BeCdZnS3 [Cm]; DFT-PBEsol; theoretical bandgap energy 2.14 eV
In4NP2As [Cm]; MACE-MPA-0 (machine-learned potential); wavenumber of the lowest-lying optical phonon at the Brillouin zone centre (negative if imaginary) 52.90 cm⁻¹
LiLaAg2 [R-3m]; PET-OMAD-S (machine-learned potential); elastic modulus C44 17.20 GPa; Voigt-Reuss-Hill Poisson ratio ν_VRH 0.365; polycrystalline longitudinal elastic wave velocity v_l 3.245 km s⁻¹; S-wave velocity of the polycrystalline material 1.498 km s⁻¹; elastic Debye temperature θ_D 176.7 K
LaYGaGe [Amm2]; DFT-r2SCAN; average volume per atom 25.5 Å³ per atom
AgLi2LaP2 [P-3m1]; LDA (VWN) (remark: doubtful); orientationally averaged effective hole mass (harmonic average) 0.425 m₀
BaSrLaRuO6 [R3], uniaxially strained by +3% along [11-20], zero transverse strain; MACE-MPA-0 (machine-learned potential) (remark: not the ground state; without LO-TO splitting); highest phonon wavenumber at q = 0 (without LO–TO splitting) 671 cm⁻¹
WAlS3O [P-1]; DFT-HSE06; average volume per atom 17.9 Å³ per atom
W3Al2 [P4/mbm]; DFT-r2SCAN; mass per unit volume 13.30 g/cc; nearest-neighbor distance averaged over all atoms 2.521 Å; lattice parameter along the a axis 6.719 Å; c-axis lattice parameter 3.348 Å; avg. 1NN shell distance (W site) 2.611 Å
Zn5S4Te [I-4m2]; PBEsol+D3; orientationally averaged effective hole mass (harmonic average) 0.443 m₀
Sn2Pt2S6TeSe [Cm]; r²SCAN+rVV10; electron band mass 0.71 m₀
MoV2 [I4_1/amd]; HISS; average volume per atom 13.8 Å³ per atom
RePd2 [Cmcm], at the lattice parameters of ReNi2; DFT-HSE06; near-Fermi-level density of states (DOS, window half-width ≈ 0.2 eV) 0.383 states/eV per atom